First-principles data

Bis(diethylamino)silane adsorbed on a full inhibitor layer of aniline (bound by aniline → C6H6N* + ½ H2; 2.0 per nm²), less one molecule per cell, on bare W(110) (1.48 nm² cell) was studied in transition-state theory on optB88-vdW//r2SCAN+rVV10 (remark: not checked against measurements; with estimated vibrations), where its Arrhenius activation energy of molecular desorption (250 °C) equals 3.64 eV, its log10 of the rate constant of molecular desorption in s⁻¹ (150 °C) equals -22.9, its log10 of the rate constant of molecular desorption in s⁻¹ (250 °C) equals -14.6 and its log10 of the rate constant of molecular desorption in s⁻¹ (350 °C) equals -9.0. Within r2SCAN+rVV10, vacancy-compensated Bi-doped Pca2₁ HfO2, Bi on 12.5% of cation sites and vacancies on 3.12% of O sites (stress-free, one quasi-random Hf28Bi4O62 cell, uniform polarization reversal with the polar and spacer layers swapping roles) is found to have a volume per cation site (at the transition state) of 34.40 Å³ and a theoretical band gap (at the transition state) of 3.19 eV. Within DD-PBE0, a-Ga-Zn-O (Ga:Zn = 2:1) containing an F_i defect (at a site where it rests at charge -1 as a fluoride ion, with F bonded to Ga at 1.87 Å, Fermi level at the conduction band minimum, against ½F2) (remark: a learned potential made the glass; not checked against measurements; one site in one model) is found to have a formation energy (charge -1) of -4.25 eV. oxygen interstitial (O_i) in amorphous InGaZnO4 (at a site where it rests at charge 0 as a peroxide ion, with O bonded to Zn at 2.05 Å, Ga at 2.07 Å, and O bonded to Ga at 1.95 Å, Zn at 2.10 Å, In at 2.28 Å) was studied in HSE06 (relaxed in HSE06) (remark: a learned potential made the glass; not checked against measurements, and a related check on crystals missed; one site in one model), where its transition level below conduction band (0/-1) equals 1.14 eV, its transition level below conduction band (-1/-2) equals 1.23 eV, its transition level above valence band (0/-2) equals 1.24 eV, its transition level above valence band (0/-1) equals 1.29 eV and its transition level above valence band (-1/-2) equals 1.19 eV. the gas-phase dissociation GaH2(SiMe3)⁻ → GaH2 + SiMe3⁻ was studied in ωB97M-V//ωB97X-D3(BJ) (remark: not checked against measurements), where its dissociation energy at 0 K equals 2.57 eV. Within DFT-PBEsol, Bi_4 on H-terminated Si(100)-(2×1), one H per dimer atom (lowest form found, unreacted with the surface) (remark: the same calculation in r2SCAN+rVV10 missed its lab check; rests on an intact structure that is metastable against reacting with the surface; a cluster changed between flat and heaped in this method; the flat form isn't level) is found to have a binding energy per atom against isolated adatoms (positive if bound) of 2.02 eV and an energy to detach one atom as an isolated adatom of 3.41 eV. NH3(ads) → NH2(ads) + H(ads) on Ru(0001) at a NH precoverage of 5.9 nm⁻² (1.02 nm² cell) was studied in harmonic transition-state theory on r2SCAN+rVV10//rev-vdW-DF2 (remark: the same calculation in rev-vdW-DF2 missed its lab check on clean surfaces' barriers; any barrier to entering the layer is left out), where its log10 of the reaction probability per collision from the gas (300 °C, if the layer doesn't block it) equals -3.2. A Br atom (in Br3Si; bonded to Si, and to Al of the surface; one of 3 alike) of reacted SiBr4 (split into Br3Si (on Al and O) and Br (on Al)) on bare (0001) surface of α-Al2O3 (coverage 0.73 per nm²) was studied in r2SCAN+rVV10 (remark: other products may be lower), where its bond length Br-Si equals 2.48 Å, its bond length Br-Al (to the surface) equals 2.44 Å and its height above the adsorbate-free surface's top heavy atom equals 2.7 Å. the aqueous cleavage of the V-O bond of VO(OH)2-OVO(OH)2 (a cluster model of V2O5) by HF2⁻ (3 further explicit waters, etchant at 1 mol/L, a path on which the metal first binds the new group) was studied in ωB97M-V/SMD//B3LYP-D4 (remark: this method missed its lab check; the metal has fewer neighbors than in many solids, so may react far more easily than its film; the metal may hold too few waters; ωB97M-V's barriers on metals are below measured ones; forms with a further bridge, which can be much lower, were left out), where its Gibbs energy barrier at 25 °C (largest rise from the reactants or any minimum reached first) equals 42.6 kJ/mol and its log10 of the Eyring rate per bond in s⁻¹ (25 °C, 1 mol/L of etchant) equals 5.3. A surface Hf atom (bonded to 4 F and 4 O; 2.3 Å below the adsorbate-free surface's top heavy atom) beside intact adsorbed EtOH on fluorinated m-HfO2(-111) at a coverage of 18.3 F atoms nm⁻² (coverage 0.76 per nm²) was studied in HSE06 ΔSCF on r2SCAN+rVV10 geometries (remark: its lab check passed, but had no case like this; the surface is metastable, as it has a lower form; its calibration, in a metal, may not carry over; a bond of the surface opens; less sure for a transition metal in a compound), where its core-level Hf 4f7/2 binding energy (from the vacuum level of the adsorbate-free surface, calibrated to one measured line) equals 24.97 eV. Within DFT-PBEsol, diffusion of the Ni self-interstitial along the metastable form of the coincidence interface of Si-terminated NiSi2(111) with N-terminated TiN(111) (matched at 7:12 surface cells, rotated by 10.9°, TiN strained by -2.8% and -2.8%) (remark: the same calculation in r2SCAN missed its lab check; an idealized interface; the defect's lowest form includes an antisite, and might come apart; the clean interface may be only metastable) is found to have a segregation energy from the same defect in bulk NiSi2 (negative if bound) of -2.23 eV. Within B2GP-PLYP-D3(BJ)//ωB97X-D3(BJ), the polar dissociation of an isolated TaOF3 molecule to TaOF2⁺ and F⁻ by electron impact (remark: not checked against measurements) is found to have a thermochemical threshold energy at 0 K of 12.12 eV.